DFT results

With PBE0-D3(BJ)/SMD//B3LYP-D4, we obtain for the cleavage of the Ge-H bond in Ge(GeH3)2F-H (Ge cluster model) by aqueous HF2⁻ (3 further explicit waters, etchant at 1 mol/L, an alternative to the lowest path found, direct path with no adduct) (remark: this method missed its lab check; ωB97M-V's barriers for Ge and SiGe are far above those from measured etch rates) a ΔG‡(25 °C, largest rise from reactants or any earlier minimum) of 125.5 kJ/mol.